aqueous [Ce(NH$_3$)(H$_2$O)$_8$] complex with a net charge of +4, tricapped trigonal prismatic, singlet by ωB97M-V/SMD//B3LYP-D4 with no outer waters -> HOMO energy -12.308 eV, LUMO energy (may be a diffuse state) -3.565 eV, continuum solvation energy -3094.2 kJ/mol, dipole moment (about the center of mass) 2.03 D
[Hf(C$_2$H$_5$O$_7$P$_2$)(OH)(H$_2$O)$_3$] species in an aqueous medium, pentagonal bipyramidal, singlet, ligand bound by 3 phosphoryl O, protonated at alcohol O and phosphoryl O; ligand, in any protonation state: 1-hydroxyethane-1,1-diphosphonate by ωB97M-V/SMD//B3LYP-D4 with no outer waters -> HOMO energy -9.664 eV, LUMO energy (may be a diffuse state) 0.528 eV, continuum solvation energy -307.3 kJ/mol, dipole moment 24.88 D
[Zr(C$_2$H$_5$O$_7$P$_2$)(OH)(H$_2$O)$_4$] species in an aqueous medium, dodecahedral, singlet, ligand bound by 3 phosphoryl O, protonated at alcohol O and phosphoryl O; ligand, in any protonation state: 1-hydroxyethane-1,1-diphosphonate by ωB97M-V/SMD//B3LYP-D4 with no outer waters -> HOMO energy -9.632 eV, LUMO energy (may be a diffuse state) 0.539 eV, continuum solvation energy -305.8 kJ/mol, dipole moment 20.74 D
[Ti(SO$_3$)(OH)$_2$(H$_2$O)$_2$] species in an aqueous medium, distorted octahedral, singlet, ligand bound by 2 O; ligand, in any protonation state: sulfite by ωB97M-V/SMD//B3LYP-D4 with no outer waters -> HOMO energy -9.572 eV, LUMO energy (may be a diffuse state) 0.237 eV, continuum solvation energy -213.5 kJ/mol, dipole moment 16.66 D